Computed values

- a regular Si-O bond near the interface of SiO2 on Si(001), 0.7 Å into the amorphous SiO2 from interface 1, total charge 0, reaction: among the atoms of Si-O + HF, a step that breaks F-H and forms Si-F and O-H: r²SCAN+rVV10 + transition-state theory with a kT/h prefactor (remark: one path at one site in one model; a more direct path may be much lower; not checked against measurements) log10 of the zero-point-corrected reverse rate per second (at 125 °C) 9.7, log10 of the zero-point-corrected reverse rate per second (at 400 °C) 11.2
- DB_In (back bonds to 2 P + 1 O) near the Al$_{2}$O$_{3}$/InP interface on the In-terminated (001) face of InP, 0.4 Å into the InP from interface 2, the lower cation-terminated (001) face of InP against Al2O3, total charge 0, reaction: In• + NH3 → In-NH2 + H: HSE06 + transition-state theory with a kT/h prefactor (remark: one path at one site in one model; the released atom ends up bonded, not free; not checked against measurements) log10 of the zero-point-corrected reverse rate per second (at 125 °C) 3.1, log10 of the zero-point-corrected reverse rate per second (at 400 °C) 7.3
- missing O atom near the interface of an Al$_{2}$SiO$_{5}$ film on GaN(0001), 0.8 Å into the amorphous Al2SiO5 from interface 1, the Ga face, (0001), of GaN against Al2SiO5, total charge +2, reaction: H in the O vacancy + H on a nearby anion → the vacancy + H2: HSE06 + transition-state theory with a kT/h prefactor (remark: one path at one site in one model; not checked against measurements) log10 of the zero-point-corrected reverse rate per second (at 125 °C) 8.6, log10 of the zero-point-corrected reverse rate per second (at 400 °C) 10.6
- regular aluminum–oxygen bond near the interface of amorphous Al$_{2}$O$_{3}$ on monolayer WSe$_{2}$, 1.8 Å into the amorphous Al2O3 from interface 1, total charge 0, reaction: among the atoms of Al-O + H2, a step that breaks Al-O and H-H and forms Al-H, Al-O and O-H: HSE06+D3(BJ) + transition-state theory with a kT/h prefactor (remark: one path at one site in one model; a more direct path may be much lower; an end point may not be fully relaxed; the path dips below its end; not checked against measurements) log10 of the zero-point-corrected reverse rate per second (at 125 °C) 2.2, log10 of the zero-point-corrected reverse rate per second (at 400 °C) 6.8
- Si$_{4}$O$_{5}$N$_{2}$/Si(001) interface, Si dangling bond (backed by three Si, a model of the Pb1 centre) near the interface, 1.0 Å into the Si from interface 2, total charge +1, reaction: Si-H → H in one of that atom's back bonds: HISS + transition-state theory with a kT/h prefactor (remark: one path at one site in one model; the bonds that change differ from those named; the same calculation in HSE06 missed its lab check) log10 of the zero-point-corrected reverse rate per second (at 125 °C) 7.0, log10 of the zero-point-corrected reverse rate per second (at 400 °C) 9.7
- near-interface Si dangling bond with two C and one N back-bonds at nitrided SiO2 on 4H-SiC(11-20), 0.6 Å into the 4H-SiC from interface 1, total charge 0, reaction: Si• + H2O → Si-OH + H: RPBE + transition-state theory with a kT/h prefactor (remark: one path at one site in one model; the bonds that change differ from those named; not checked against measurements) log10 of the zero-point-corrected reverse rate per second (at 125 °C) 5.2, log10 of the zero-point-corrected reverse rate per second (at 400 °C) 8.6
- interfacial Si dangling bond with two Si and one Ge neighbours at SiO$_{2}$ on Si$_{0.5}$Ge$_{0.5}$(001) coherently strained to Si, 0.8 Å into the Si0.5Ge0.5 from interface 2, total charge +1, reaction: Si-H + H on an anion → bare Si + H2: HSE06 + transition-state theory with a kT/h prefactor (remark: one path at one site in one model; the H2 is bound to the site; this method missed its lab check) log10 of the zero-point-corrected reverse rate per second (at 125 °C) 9.3, log10 of the zero-point-corrected reverse rate per second (at 400 °C) 11.0
- Si dangling bond bonded to two Si atoms and one Ge atom near the interface of a HfO$_{2}$/SiO$_{2}$ gate stack on strained Si$_{0.75}$Ge$_{0.25}$(001), Si$_{0.75}$Ge$_{0.25}$ at the in-plane lattice constant of Si, 0.4 Å into the Si0.75Ge0.25 from interface 1, the upper (001) face of Si0.75Ge0.25 against SiO2, total charge 0, reaction: Si-H + HF → Si-F + H2: HSE06 + transition-state theory with a kT/h prefactor (remark: one path at one site in one model; not checked against measurements) log10 of the zero-point-corrected reverse rate per second (at 125 °C) -18.6, log10 of the zero-point-corrected reverse rate per second (at 400 °C) -5.5